DFT results

When a sheet of CaCl2 (space group R-3m) (5 layers) is calculated with HSE06@PBE, the conduction band minimum below the vacuum level is 1.8 eV.
When Sn-site Bi (BiSn) in Cu3 Sn1 (space group P63/mmc) (1 in 6) is calculated with r2SCAN, the density of electronic states g(E) within roughly 0.4 eV on either side of the Fermi level is 0.255 states/eV per atom.
When Al1 As1 Ga1 N1 (space group P3m1) is calculated with LDA+SOC, the density of electronic states g(E) within roughly 0.2 eV on either side of the Fermi level is 0.145 states/eV per atom.
When YScN2 (space group P4/mmm) is calculated with SevenNet-l3i5 (machine-learned potential), the cell volume per atom is 13 Å³/atom.